Computed values

When the decomposition of surface-bound SiCl3 to surface-bound SiCl2 and chlorine adatom on Mo(111) is calculated with r²SCAN+rVV10//rev-vdW-DF2 (remark: the same calculation in rev-vdW-DF2 missed its lab check; further bonds break past the saddle), the activation energy (Ea) relative to the adsorbed reactant state is 0.30 eV.